{"formula": "Mg₃Mn₂Cr₂Se₇", "sg": "Immm", "xc": "r2SCAN+rVV10", "magnetization M [Bohr magnetons per atom]": 0.00}
{"formula": "Hf₂MoIn", "sg": "Fm-3m", "xc": "DFT (r2SCAN)", "magnetization M [Bohr magnetons per atom]": 0.00}
{"formula": "Li₂NiP₂", "sg": "P2₁/c", "xc": "r2SCAN+rVV10", "magnetization M [Bohr magnetons per atom]": 0.00}
{"formula": "Mn₅O₈", "sg": "Imm2", "xc": "r2SCAN+U", "remark": "the magnetic order is undecided", "magnetization M [Bohr magnetons per atom]": 0.69}